LDA gives 10H-ZnS (P63mc) (+1.5% uniaxial strain along [0001]) a strain energy of 1.637 meV/atom and a tension-positive uniaxial stress of 1.850 GPa.
PBEsol predicts that Cu2O (copper oxide) (Pn-3m) has a directional harmonic mean hole mass ⟨1/m_h*⟩⁻¹ of 0.357 m_e. In the lab, it shows a hole mass of 0.58 m_e (cyclotron resonance).